## Ba3SnO4 (I4/mmm)
optB88-vdW results
remark: without LO-TO splitting
top optical phonon: 472 cm-1